Computed values

| Compound | Symmetry | Case | Functional | Remark | Result |
|---|---|---|---|---|---|
| Al3Sc | Pm-3m | L12 structure, under a constant hydrostatic tension of 2 GPa, in tension along [111], other stresses relaxed, stress and strain counted from the hydrostatic state | DFT-r2SCAN | - | lateral strain normal to both the tensile axis and [1-10] at 15% elongation -1.3 %; lateral strain normal to both the tensile axis and [1-10] at 17.5% elongation -1.4 %; lateral strain normal to both the tensile axis and [1-10] at 20% elongation -1.5 %; lateral strain normal to both the tensile axis and [1-10] at 22.5% elongation -1.6 % |
| 4H-SiC | - | pair made of gallium substituting for silicon and fluorine at an interstitial site (Ga_Si–F_i), global-minimum configuration found for each charge state | DFT-HSE06 | the pair may not be bound; its two charges lie on unlike sites or axes; not checked against measurements | (0/-2) charge transition level above the VBM at -1.5% hydrostatic volume change 1.357 eV; (0/-2) charge transition level above the VBM at +1.5% hydrostatic volume change 1.372 eV; thermodynamic transition level ε(0/-2) relative to the valence band maximum under -2% biaxial strain in the (001) plane 1.445 eV; thermodynamic transition level ε(0/-2) relative to the valence band maximum under +2% biaxial strain in the (001) plane 1.114 eV; thermodynamic transition level (0/-2) relative to the valence band maximum, uniaxial stress along [100] giving -1% strain, energetically preferred orientation 1.331 eV; thermodynamic transition level (0/-2) relative to the valence band maximum, uniaxial stress along [100] giving +1% strain, energetically preferred orientation 1.301 eV |
| o-HfO2 | Pca21 | pair made of nitrogen substituting for oxygen and hydrogen at an interstitial site (N_O–H_i), charge +1, spin 1/2, on the O site with 3 Hf at a mean 2.10 Å, about C1 symmetry, nucleus: O with 4 Hf at 2.12 to 2.31 Å, 2.56 Å from the atom with the most spin | r²SCAN on HSE06 geometries | this charge is never the stable one; the electron may be partly the host's own; in a test radical the isotropic part was over 25% off the all-electron value | ¹⁷O A_iso -9.29 MHz; anisotropic part b of the ¹⁷O hyperfine interaction (A∥ = a_iso + 2b) -5.75 MHz |
| hexafluoroacetylacetone (enol) adsorbed on α-cristobalite SiO2(101) with 4.9 F per nm² | - | coverage 0.61 per nm², intact | RPBE-D3//r²SCAN+rVV10 | not checked against measurements | E_ads (negative for stable adsorption) -0.38 eV |
| decomposition of surface-bound Ir(CH2CHCH2)3 to surface-bound Ir(CH2CHCH2)2(CH2CCH2) and H on Ir(211) with 7.7 coadsorbed CO per nm² | - | 1.82 nm² surface supercell | RPBE//rev-vdW-DF2 | - | change in transition-state energy from the clean surface, with both energies relative to the gas 4.15 eV |
| clean rutile TiO2(110) surface | - | ligand transfer O* + Htfac → O-H* + tfac* (tfac = trifluoroacetylacetonate), which hands tfac to a top Ti atom (originally bonded to 5 O), surface unit cell of 1.15 nm² | r²SCAN+rVV10 | not checked against measurements; sensitive to the slab's thickness; the barrier may be largely the molecule's release from another site | E(TS) − E(adsorbed state) 0.26 eV; energy of the TS referenced to the separated reactants -1.24 eV; reverse barrier 0.96 eV; highest overall barrier between any state and a later state on the energy profile 0.26 eV |
| Co(acac)2 + O → Co(acac) + CH3C(O)2CHC(CH3)O, all adsorbed on Co(0001) | - | acac: acetylacetonate | optB88-vdW//rev-vdW-DF2 | this method puts whole depositions too far uphill | reaction energy at infinite separation of the adsorbed species 1.14 eV |
| Ru | P63/mmc | W_Ru-N_i pair, supercell size: 96 sites | DFT-r2SCAN | not checked against measurements; only an order of magnitude, with no vibrational entropy | log10 of the equilibrium association constant K = [XY]/([X][Y]) in dilute solution at 100 °C (pair and free-solute concentrations per host atom) 5.3; log10 of the equilibrium association constant K = [XY]/([X][Y]) in dilute solution at 400 °C (pair and free-solute concentrations per host atom) 3.3 |
| the reaction PtF6(g) + 3 (CH3)3CNH2(g) → Pt(s) + 3 CH3C(CH2)NH2(g) + 3/2 C2H4(g) + 6 HF(g) | - | - | optB88-vdW//rev-vdW-DF2 | this method missed its lab check, putting depositions too far uphill | reaction energy (electronic) -2.94 eV; ΔG_rxn (200 °C, each gas at 1 bar) -8.08 eV; ΔG_rxn (300 °C, each gas at 1 bar) -9.06 eV; ΔG_rxn (400 °C, each gas at 1 bar) -10.04 eV |
| amorphous oxide with a metal composition of In:Ga:Zn = 3:2:1 | - | In atom (with a share of the trapped electrons; neighbours O at 2.15, 2.25 and 2.32 Å; nearest metal Ga at 2.67 Å; 3.34 Å from the defect) at interstitial H (charge -1; as a hydroxyl; nearest metals Ga at 2.4 Å, Ga at 2.5 Å, In at 2.6 Å, In at 2.9 Å and Ga at 3.3 Å) | HSE06 ΔSCF on r²SCAN geometries | not checked against measurements; a learned potential made the glass; metals trap two of the electrons, and in HSE06 such forms are almost never as stable as charge +1; without the cell's charged background, about 0.2 eV higher per unit of positive charge | indium 3d core-level binding energy minus its mean value in the film without defects -0.36 eV |
| polar orthorhombic (Pca21) ZrO2 with Al on 6.25% of the cation sites and H on 3.12% of the anion sites | - | stress-free, one quasi-random Zr30Al2O62H2 cell | r²SCAN+rVV10 | - | ρ 5.874 g/cm3; effective polar optical phonon frequency 309 cm-1 |
| amorphous Ga-Zn-O with Ga:Zn = 1:2 | - | Ga atom (bonded to 4 O at 1.81 to 1.87 Å) (the higher in coupling of 2 such), pristine structure from quench run 5 | LAK on r²SCAN geometries | such values missed their lab check; a learned potential made the glass | ⁷¹Ga C_Q 13.4 MHz |
| VN | P-6m2 | Si migration by the interstitial mechanism | PBEsol on r²SCAN geometries | not checked against measurements | migration barrier in all three dimensions 2.52 eV; transition-state solution energy of Si, highest saddle, vs. elemental bulk Si 10.58 eV |
| gaseous W(PF3)4 | - | name: tetrakis(trifluorophosphine)tungsten | binary-encounter-Bethe (BEB) theory on G0W0 levels//ωB97X-D3(BJ) | not checked against measurements | electron-impact TICS at 10 eV 0.573 Å²; electron-impact TICS at 12 eV 1.52 Å²; electron-impact TICS at 15 eV 3.08 Å²; electron-impact TICS at 20 eV 7.16 Å²; electron-impact TICS at 30 eV 16.0 Å²; electron-impact TICS at 50 eV 25.0 Å² |
| rutile GeO2 | - | yttrium substituting for germanium (YGe), charge +1, spin 1, about C2v symmetry, nucleus: Ge with 6 O at 1.88 to 1.92 Å, 4.3 Å from the atom with the most spin, mean of 4 alike | PBEsol on HSE06 geometries | not a gapped ground state in this method; the isotropic part lacks core polarization | a_iso(⁷³Ge) 0.94 MHz; ⁷³Ge axial hyperfine parameter b (defined by A∥ = a + 2b) -0.02 MHz |
| loss of one I atom from adsorbed SiI2 to the Si/Ti-terminated Ti5Si3(0001) surface, leaving SiI* and I* | - | - | RPBE//rev-vdW-DF2 | the program warned about an electronic state; further bonds break past the saddle | ETS − EIS, with the adsorbed reactant as initial state 1.06 eV; apparent activation barrier, referenced to the gas-phase reactant -1.74 eV |
| diamond cubic Si | Fd-3m | pair made of a substitutional zinc dopant and nickel at an interstitial site (Zn_Si–Ni_i), global-minimum configuration found for each charge state | DFT-HSE06 | the spin is unsure | minimum principal component of the elastic dipole tensor for q = 0 (positive = expansive) 0.8 eV; P2 (q = 0), elastic dipole tensor eigenvalue with P1 ≤ P2 ≤ P3 (positive for expansion) 0.8 eV; elastic dipole tensor, max. principal value (q = 0, > 0 for expansion) 9.5 eV |
| adsorbate-free Mo(110) | - | C atom (bonded to H, 2 C and Ru; one of 3 alike) of intact adsorbed (benzene)(1,3-cyclohexadiene)ruthenium, 0.89 nm⁻² coverage | r²SCAN ΔSCF on r²SCAN+rVV10 geometries | not checked against measurements; partly dissociated, with a bond stretched by over 18%; a charge-transfer final state, so the main line may lie higher | core-level C 1s binding-energy shift (relative to C bonded to H, 2 C and Ru in gaseous Ru(C6H6)(chd), a weighted mean over 8 such atoms, after adding the adsorbate-free surface's work function) -0.73 eV; final-state (screening) part of the C 1s shift (relative to C bonded to H, 2 C and Ru in gaseous Ru(C6H6)(chd), a weighted mean over 8 such atoms, after adding the adsorbate-free surface's work function) -2.46 eV |
| GeSe2 with an amorphous structure | - | one Cl2 molecule, lowest-energy interstitial site of one cell, centre 3.47 Å from the nearest pristine host atom, shortest contact with the host Cl···Se 2.85 Å | r²SCAN+rVV10 | not checked against measurements; a learned potential made the glass; for the intact gas, which may also react with the glass | ΔE_sol (free gas → dissolved state, negative if exothermic) -0.60 eV; solution-energy zero-point correction ΔE_ZPE 0.02 eV |
| second transition state in the aqueous cleavage of the Si-C bond of Si(OH)2-CH2 in the ring Si(OH)2CH2(SiH2CH2)2 (a cluster model of SiC or SiCO) by HF | - | 3 further explicit waters, etchant at 1 mol/L, associative path; at this point: Si-C breaks and 2 H transfers | B3LYP-D4/C-PCM | - | Si(central)–C(leaving) bond length 2.835 angstrom; imaginary frequency magnitude 307 cm-1 |
| bare α-Al2O3(0001) | - | surface O atom (bonded to 3 Al, and to In of the adsorbate; 0.1 Å below the adsorbate-free surface's top heavy atom; one of 3 alike) beside intact adsorbed InCl3, coverage 0.73 per nm² | HSE06 ΔSCF on r²SCAN+rVV10 geometries | its lab check passed, but had no case like this | EB(O 1s) (adsorbate-free surface E_vac = 0, calibrated to one experimental line) 536.09 eV; O 1s core-level shift with respect to the substrate line 0.86 eV |
| subsurface S (interstitial) at stepped Rh(211) | - | 1.4 S atoms/nm², lowest-energy site within 2.15 Å below the surface | rev-vdW-DF2 | a host atom moved far off its site | vertical position of S above the clean surface's outermost atoms -1.17 angstrom; distance from the sulfur atom to its nearest rhodium neighbor 2.10 angstrom; atoms-in-molecules (AIM) charge of sulfur -0.18 e |
| amorphous Ga-Zn-O with Ga:Zn = 1:5 | - | O atom (bonded to 4 Zn; 3.17 Å from the defect) at an O vacancy (charge +2; the missing O was bonded to 1 Ga and 2 Zn; nearest metals Ga at 1.8 Å, Zn at 2.1 Å, Zn at 2.5 Å, Zn at 3.2 Å and Zn at 3.6 Å) | LAK on r²SCAN geometries | such values missed their lab check; a learned potential made the glass | ¹⁷O QCC (C_Q) -1.49 MHz |
| extra Ti atom in porous organosilicate dielectric (SiCOH) with 2 CH3 : 3 Si | - | charge state q = 0, lowest-energy site per supercell, averaged over supercells | PBEsol on r²SCAN geometries | not checked against measurements; the glass is a bond-switching model | solution energy referenced to bulk Ti 2.25 eV; dissolution energy with respect to a free Ti atom -3.57 eV |